Calculated properties

r²SCAN gives PaRuSn in No. 189 an electron velocity at the Fermi level of 2.53 10⁵ m/s.